DFT results

Q: What does detailed balance with unit sticking on optB88-vdW//rev-vdW-DF2 give for Al(CH3)3 on the Al/Ni-terminated (110) surface of NiAl (remark: the same calculation in rev-vdW-DF2 missed its lab check on binding energies)?
A: The common logarithm of the desorption rate coefficient k_des in s⁻¹ at 200 °C is 8.4, the common logarithm of the desorption rate coefficient k_des in s⁻¹ at 300 °C is 10.0 and the common logarithm of the desorption rate coefficient k_des in s⁻¹ at 400 °C is 11.0.

Task: estimate the r²SCAN+rVV10 result for HfCl4 adsorbed on a full inhibitor layer of butylphosphonic acid (bound by BuPO3H2 + OH* → PC4H10O3* + H2O; 4.7 per nm²), less one molecule per cell, on amorphous Ta2O5 with 4.7 OH/nm² (1.27 nm² periodic slab model) (remark: not checked against measurements; includes a rearrangement of the surface; one patch of a glass that a learned potential made; the reference layer relaxed to a lower form; the slab has a lower form).
Answer: molecular adsorption energy (negative if bound) -1.67 eV

Q: What does PBE0-D3(BJ)//ωB97X-D3(BJ) give for the gas-phase dissociative ionization e⁻ + NiCp(allyl) → NiCp⁺ + allyl + 2 e⁻ (remark: not checked against measurements; the double hybrid and the other functionals disagree)?
A: The thermochemical threshold at 0 K is 9.65 eV.

Q: What does r²SCAN+rVV10 give for a single Ni adatom on the Ru(0001) surface (no chemical reaction with the support) (remark: this method missed its lab check)?
A: The energy required to remove the adatom from the surface to vacuum as a free atom is 4.05 eV.

Task: estimate the RPBE//r²SCAN+rVV10 result for the reaction La* + F* + HI(g) → LaI* + HF(g) at a top La atom (originally bonded to 9 F) on LaF3 (0001) (in-plane supercell area: 1.33 nm2) (remark: not checked against measurements).
Answer: reaction energy for uptake of the ligand 0.18 eV

Task: estimate the ωB97M-V//ωB97X-D3(BJ) result for the gas-phase dissociation Si(NMe2)2(NEtMe)⁺ → Si(NMe2)2 + NEtMe⁺ (rearranged) (remark: not checked against measurements).
Answer: D(0 K) 2.31 eV

Task: estimate the HSE06 + Boltzmann transport with a constant mean free path result for intermetallic Zr2Ni2In (No. 127) (DFT-r2SCAN optimised crystal structure) (remark: the same calculation in r2SCAN missed its lab check; so anisotropic that a polycrystal's value can lie far from the mean).
Answer: apparent carrier conc. n_Hall at 295 K (from magnitude of avg. RH) 1.36 ×10²² cm⁻³ and μH/λ at 295 K (mean free path λ in nm) 2.91 cm² V⁻¹ s⁻¹

Task: estimate the r²SCAN+rVV10 result for a shorted capacitor of wurtzite Al0.67Sc0.33N (0001) between Pd(111) electrodes (8 cation planes thick, ordered alloy with zigzag chains of the rarer cation, fcc Pd strained to fit the film, abrupt single-domain model, at the interface that the polarization points away from) (remark: not checked against measurements).
Answer: interlayer spacing between the last cation layer of the film and the first electrode layer 2.53 Å, buckling of the first electrode layer 0.37 Å, Bader charge per unit area of the electrode half nearer the interface 0.90 e/nm², mean Bader charge q_Bader of the film's outermost N -1.86 e and Δz_max of the film's N beyond its outermost cations 0.51 Å